formula, system, functional, remark, "Eem^vert (h⁺ capture, initial q = +1) [eV]", "E_opt (vertical), hole photoionization to the valence band from charge +2 [eV]"
baddeleyite-type hafnia, "arsenic dopant on an oxygen site (As_O), on the O site with 3 Hf neighbours at a mean 2.08 Å, net spin 1 μB at charge +2 and 0 μB at charge +1, in a metastable form at charge +1", DD-r²SCAN, it has rearranged away from the named sites; one charge is never the lowest (negative U); the host also self-traps holes; such values missed their lab check, 2.25, 4.15